Simulation summary

The etch step (*Si)SiCl3 → *SiCl + SiCl2(g) (SiCl2 leaving; once the site has reacted with 2 Cl2) on Si(100)-(2×1) slab fully Cl-capped at the dimers, one Cl per dimer atom (1.18 nm² cell) was studied in r²SCAN+rVV10 (remark: includes the strain of a crowded layer), where its Si-Cl distance at the transition state (a bond that the reaction forms) equals 2.20 Å, its Si-Cl distance at the transition state (a bond that the reaction breaks) equals 3.07 Å, its Si-Si distance at the transition state (a bond that the reaction breaks) equals 2.88 Å and its lower bound on the transition state's imaginary frequency equals 59 cm-1.